DFT results

formula	space group	system	theory	remark	result
β-Si3N4 (0001) with surface densities of 6.0 nm⁻² for NH2 and 6.0 nm⁻² for NH	-	surface N atom (bonded to 2 H and Si, and to Hf of the adsorbate; donating an H bond to N; 0.1 Å above the adsorbate-free surface's top heavy atom; one of 2 alike) beside the adsorbed product of the step Hf-N-H* + SiH2I2 → Hf-N-SiH2I* + HI (earlier: HfCl4 binds at N-H and loses Cl as HCl, then NH3 replaces the grafted group's Cl with NH2, releasing HCl (three times)), at a coverage of 0.67/nm²	r2SCAN on r2SCAN+rVV10 geometries	the product may have lower forms	Bader charge of N (ground state) -1.63 e; Bader charge of N (with the core hole, counting its charge) -1.45 e; range of the initial-state N 1s shifts over the like atoms (highest less lowest) 0.20 eV
the aqueous equilibrium [Fe(H2O)6]²⁺ + C2O4²⁻ ⇌ [Fe(C2O4)(H2O)4] + 2 H2O	-	ligand, in any protonation state: oxalate	PBE0-D3(BJ)/SMD//B3LYP-D4 with no outer waters	the same calculation in ωB97M-V/SMD missed its lab check; the method's mean absolute error on like measurements is 8.8 log units	log10 of the binding constant at 25 °C 13.4
the reaction CCHCH(C)O* → CCHO* + CHC* on Ir(211)	-	-	rev-vdW-DF2	-	C-C distance in the transition state (breaking bond) 2.00 Å; magnitude of the transition state's imaginary frequency (rigid slab) 518 cm-1; net Bader charge on the adsorbate in the transition state -1.07 e; zero-point correction to the forward barrier -0.10 eV
Si2N2O	Cmc21	F on O's site next to a vacancy of N, charge +1, spin 1/2, about C1 symmetry, nucleus: O with 2 Si at 1.61 to 1.63 Å, 1.61 Å from the atom with the most spin	DFT-HSE06	this charge is never the stable one	net p spin on the atom (in its PAW sphere) 0.028 electrons
aqueous cleavage of the Si-O bond of SiF2-O in the ring SiF2O(SiH2O)2 (a cluster model of strained SiO2) by HF with H3O⁺	-	associative mechanism, 3 additional explicit waters, preformed etchant complex at 1 mol/L	ωB97M-V/SMD//B3LYP-D4	this method missed its lab check	Gibbs energy of the reactant complex relative to the separated reactants (25 °C) 24.0 kJ/mol; Gibbs energy of the first transition state relative to the separated reactants (Si-F forms and H transfer, 25 °C) 58.4 kJ/mol; Gibbs energy of the first intermediate relative to the separated reactants (adduct, 25 °C) 49.0 kJ/mol; Gibbs energy of the second intermediate relative to the separated reactants (adduct, 25 °C) 33.5 kJ/mol; Gibbs energy of the product complex relative to the separated reactants (25 °C) 11.1 kJ/mol
slab model of the orthorhombic Pca21 ZrO2 (001) surface (free-standing, 6 cation layers)	-	polar axis along c, under -1.5% biaxial strain, 1 OH⁻ adsorbed on the positive surface and 1 H⁺ on the negative surface per 26 Å² cell	r2SCAN+rVV10	not checked against measurements	mean bond length in cation layer 1 (counted from the polarization's positive face) 2.088 Å; mean bond length in cation layer 2 (counted from the polarization's positive face) 2.138 Å; mean bond length in cation layer 3 (counted from the polarization's positive face) 2.136 Å; mean bond length in cation layer 4 (counted from the polarization's positive face) 2.137 Å; mean bond length in cation layer 5 (counted from the polarization's positive face) 2.137 Å; mean bond length in cation layer 6 (counted from the polarization's positive face) 2.102 Å
reaction Ru(cymene)(chd)* + O* → Ru(cyclo[C(C(CH3)2)CHCHC(CH3)CHCH])(chd)* + OH* on Ru(0001)	-	chd: 1,3-cyclohexadiene, cymene: p-cymene	harmonic transition-state theory on r2SCAN+rVV10//rev-vdW-DF2	the same calculation in rev-vdW-DF2 missed its lab check on barriers	log10 of the forward rate constant in s⁻¹ (200 °C, per site at unit coverages) -2.0; log10 of the forward rate constant in s⁻¹ (300 °C, per site at unit coverages) 0.6; log10 of the forward rate constant in s⁻¹ (400 °C, per site at unit coverages) 2.5
interstitial H near the interfaces of the HfO2/SiO2 stack on Si(110)	-	1.7 Å into the amorphous SiO2 from interface 4, the lower (110) face of Si against SiO2, bonded to 1 O at charge +1, bonded to 2 Hf at charge -1, Fermi level at the VBM of Si, against H2 molecules	DFT-r2SCAN	one site in one model; its depth differs with its charge; not checked against measurements	formation energy (charge -1) 1.83 eV